Crystal  Space group  Case  Method  Strain energy [meV atom⁻¹]  Average in-plane normal stress (+ tensile, − compressive) [GPa]
TaRu  P4/mmm  +2% biaxial strain in the (001) plane  MACE-MPA-0 (machine-learned potential)  11.54  4.950
ordered Hf0.25Ti0.75Si  Pm  (001) plane strained biaxially by -2%  MACE-MPA-0 (machine-learned potential)  9.781  -5.131
Nb3AsP2  Cm  +3% biaxial strain in the (001) plane  PET-MAD-S 1.6 (machine-learned potential)  24.26  7.755
SiO2  P6_222  (0001) plane strained biaxially by -2%  Tersoff (force field)  3.674  -2.049
NbV4Si3  I4/mcm  (001) plane strained biaxially by +1.2%  PET-OMAD-S (machine-learned potential)  4.879  4.773
ordered Cd0.25Zn0.75S  Pm  (100) plane strained biaxially by -2.4%  PET-OMat-S (machine-learned potential)  9.913  -3.159
Cd5Zn5S2Te8  Cm  (100) plane strained biaxially by -1%  MACE-MPA-0 (machine-learned potential)  1.563  -0.813
Fe2TiO5  Cmcm  +3% biaxial strain in the (100) plane  rigid-ion Morse (force field)  14.51  6.601